elementary step CHCO* + * → CH* + CO* on Ru(101̄5) by rev-vdW-DF2 (remark: this method missed its lab check) -> ETS − EIS, with the adsorbed reactant as initial state 0.59 eV
bond scission of adsorbed CH₃CH₂CH₂ that gives CH₃CH₂CH* and H* on iridium (111) by rev-vdW-DF2 (remark: this method missed its lab check) -> ETS − EIS, with the adsorbed reactant as initial state 0.27 eV
reaction MoO2(acac)* → MoO(acac)* + O* on Mo(111), acac: acetylacetonate by RPBE//rev-vdW-DF2 -> ETS − EIS, with the adsorbed reactant as initial state 0.69 eV
HF* → F* + H* on F-precovered Rh(111) (13.9 F atoms/nm²), slab area 1.01 × 10⁻¹⁴ cm² per cell by r2SCAN+rVV10//rev-vdW-DF2 (remark: the same calculation in rev-vdW-DF2 missed its lab check on clean surfaces' barriers; an adsorbed state may be short-lived; the slab's lower magnetic state isn't used) -> ETS − EIS, with the adsorbed reactant as initial state 2.13 eV
reaction (Cp)* → cyclo[CCHCHCHCH]* + H* on Si-terminated C49-TiSi2(021) (axes a < c < b) by optB88-vdW//rev-vdW-DF2 (remark: the same calculation in rev-vdW-DF2 missed its lab check) -> ETS − EIS, with the adsorbed reactant as initial state 0.89 eV
splitting of C₂H₅* into CH₃* and CH₂* on the TaSi₂(101̄2) surface with silicon as the outermost layer by rev-vdW-DF2 (remark: this method missed its lab check) -> ETS − EIS, with the adsorbed reactant as initial state 1.82 eV
reaction SiH2OC(CH3)(CHC(CH3)(O))* → SiHOC(CH3)(CHC(CH3)(O))* + H* on Ni/Si-terminated NiSi(010) (axes b < a < c) by rev-vdW-DF2 (remark: this method missed its lab check) -> ETS − EIS, with the adsorbed reactant as initial state 0.11 eV
reaction COOH* → CO* + OH* on Si-terminated PtSi(011) (axes b < a < c) by RPBE//rev-vdW-DF2 -> ETS − EIS, with the adsorbed reactant as initial state 0.71 eV
the reaction SiH2N(C(CH3)(NCH(CH3)2))(CH(CH3)2)* → SiHN(C(CH3)(NCH(CH3)2))(CH(CH3)2)* + H* on Ni-terminated δ-Ni2Si(100) (axes b < a < c) by RPBE//rev-vdW-DF2 -> ETS − EIS, with the adsorbed reactant as initial state 0.15 eV
the reaction RhF* → Rh* + F* on Al/Rh-terminated RhAl(110) by optB88-vdW//rev-vdW-DF2 (remark: the same calculation in rev-vdW-DF2 missed its lab check) -> ETS − EIS, with the adsorbed reactant as initial state 0.38 eV
reaction cyclo[CCCHCHCHCH]* → CHCHCHCHCC* on Si-terminated tetragonal WSi2(112) by optB88-vdW//rev-vdW-DF2 (remark: the same calculation in rev-vdW-DF2 missed its lab check; the surface itself rearranges) -> ETS − EIS, with the adsorbed reactant as initial state 1.68 eV
surface reaction Al(N(CH₃)₂)(acac)(ads) → Al(N(CH₃)₂)(ads) + acac(ads) on Al₃Sc(111) with Al/Sc termination, acac: acetylacetonate by optB88-vdW//rev-vdW-DF2 (remark: the same calculation in rev-vdW-DF2 missed its lab check; DFT didn't follow the whole path) -> ETS − EIS, with the adsorbed reactant as initial state 0.94 eV